Computed values

Formula; System; Functional; Remark; Length of the F atom's shortest bond, to Ti [Å]; Bader charge of the F atom [e]
F_i in a-HfO2/a-SiO2 between TiN(001) electrodes (+1.7 O/nm²); 2.6 Å inside the electrode from interface 1 (with the amorphous HfO2), 8.6×10¹³ per cm²; r²SCAN; one site in one model; 2.010; -0.83